Calculated properties

Crystal  Case  Method  Remark  Result
gaseous ZnMeI  name: iodo(methyl)zinc  binary-encounter-Bethe (BEB) theory on G0W0 levels//ωB97X-D3(BJ)  not checked against measurements  total electron-impact ionization cross section at 10 eV 0.0969 Å²; total electron-impact ionization cross section at 12 eV 1.14 Å²; total electron-impact ionization cross section at 15 eV 2.96 Å²; total electron-impact ionization cross section at 20 eV 5.65 Å²; total electron-impact ionization cross section at 30 eV 9.10 Å²; total electron-impact ionization cross section at 50 eV 11.4 Å²
Ni(CO)₃(OH₂)(g) dissociating to Ni(CO)₂(OH₂)(g) and CO(g)  -  CCSD(T)//ωB97X-D3(BJ)  not checked against measurements; some of this molecule's thresholds have a large triples correction  bond dissociation energy at 0 K 1.13 eV
acac dissociation from adsorbed Rh(acac)(CO)₂ into Rh(CO)₂* + acac* on Si-precovered Rh(211) (4.5 Si/nm²)  1.78 nm² cell, acac: acetylacetonate  optB88-vdW//rev-vdW-DF2  the same calculation in rev-vdW-DF2 missed its lab check on clean surfaces' barriers; the saddle has no imaginary mode on a rigid slab; an earlier saddle may be higher  activation barrier from the adsorbed reactant 0.55 eV; energy of the transition state relative to the gas-phase reactant -2.89 eV; energy of the transition state less that on the clean surface, both relative to the gas 0.83 eV
reaction of W(NH₂)₃F₃ with NH₃ to form W(NH₂)₄F₂ and HF in the gas phase  -  PW6B95-D3(BJ)//ωB97X-D3(BJ)  the same calculation in ωB97M-V missed its lab check on activation energies; the saddle lies below the separated products  activation enthalpy at 298 K (from separated reactants, singlet path) 83.4 kJ/mol
3C-gallium phosphide  diffusion of gallium-site tin via gallium vacancies, path: the lowest for long-range travel, charge -2  PBEsol  a rival form or path lies close; not checked against measurements  lowest principal value of the saddle's elastic dipole less the ground state's orientation average (positive if it expands the crystal) -3.6 eV; middle principal value of the saddle's elastic dipole less the ground state's orientation average (positive if it expands the crystal) 0.2 eV; highest principal value of the saddle's elastic dipole less the ground state's orientation average (positive if it expands the crystal) 5.0 eV
isolated Nb(ads) at step B (triangular microfacet) of Ir(111)  -  transition-state theory on RPBE with r2SCAN+rVV10's prefactor  the same calculation in r2SCAN+rVV10 missed its lab check on barriers  rate per path of hopping along the step's foot (25 °C) 11 s⁻¹; rate per path of hopping along the step's foot (100 °C) 2000 s⁻¹; rate per path of hopping along the step's foot (250 °C) 720000 s⁻¹; rate per path of hopping along the step's foot (400 °C) 1.9e+07 s⁻¹
TaCl₅* dissociation to TaCl₄* + Cl* on the (110) face of Al-terminated Al₃Ta carrying 5.0 C₂H₅ per nm²  slab area 1.4 × 10⁻¹⁴ cm² per cell  optB88-vdW//rev-vdW-DF2  the same calculation in rev-vdW-DF2 missed its lab check on clean surfaces' barriers; the layer rearranges into a higher form than its reference, and a lower one may exist; no saddle was found on the path; it binds differently on the clean surface  energy of the proposed path's top less that on the clean surface, both relative to the gas 2.35 eV
amorphous phase of In-Ga-Zn-O with 4:2:3 cation stoichiometry  O atom (bonded to 1 In and 2 Zn; 2.76 Å from the defect) at an O vacancy with one H 2.8 Å away (charge -1; as H on metal; the missing O was bonded to 3 In; the metals nearest to the vacant site are In at 1.9 Å, In at 2.0 Å, In at 2.5 Å, In at 3.1 Å and In at 3.2 Å)  HSE06 on r2SCAN geometries  such values missed their lab check; a learned potential made the glass; metals trap two of the electrons, and in HSE06 such forms are almost never as stable as charge +1  quadrupole coupling C_Q of ¹⁷O 5.91 MHz